Si: silicon with 1 C, 1 O, 1 Si and 1 H added, structure 704426
functional: r2SCAN meta-GGA
energy from the start: -0.07 eV